bare Ru(0001), tetrakis(dimethylamido)titanium adsorbed on a full inhibitor layer of butanethiol (bound by BuSH → C4H9S* + ½ H2; 5.7 per nm²), less one molecule per cell,, 1.57 nm² cell | r2SCAN+rVV10 | shortest H(molecule)–H(inhibitor) distance: 2.19 Å | precursor Ti height above the top non-hydrogen atom of the undisturbed layer: 2.7 Å | Q_Bader(adsorbate): 0.01 e
bare W(110) surface, bis(cyclopentadienyl)dimethylhafnium adsorbed on a full inhibitor layer of bis(dimethylamino)dimethylsilane (bound by SiMe2(NMe2)2 → SiC4H12N* + C2H6N*; 1.3 per nm²), A = 1.48 nm² per cell | r2SCAN+rVV10 | shortest H(molecule)–H(inhibitor) distance: 2.10 Å | precursor Hf height above the top non-hydrogen atom of the undisturbed layer: 3.2 Å | Q_Bader(adsorbate): -0.02 e